gas-phase dissociative electron attachment e⁻ + MgEt(NH2) → Mg(NH2)⁻ + C2H5
functional: B2GP-PLYP-D3(BJ)//ωB97X-D3(BJ)
remark: not checked against measurements
0 K thermochemical limit for the reaction: 1.39 eV

F⁻ formation via the gas-phase ion-pair process VF + e → F⁻ + V⁺ + e
functional: CCSD(T)//ωB97X-D3(BJ)
remark: not checked against measurements
0 K thermochemical limit for the reaction: 9.08 eV

gas-phase dissociative ionization e⁻ + LaMe2 → LaMe⁺ + CH3 + 2 e⁻
functional: PBE0-D3(BJ)//ωB97X-D3(BJ)
remark: not checked against measurements
0 K thermochemical limit for the reaction: 7.91 eV

the gas-phase dissociative ionization e⁻ + SnF(NH2)2 → Sn(NH2)2⁺ + F + 2 e⁻
functional: r2SCAN-D4//ωB97X-D3(BJ)
remark: not checked against measurements
0 K thermochemical limit for the reaction: 11.67 eV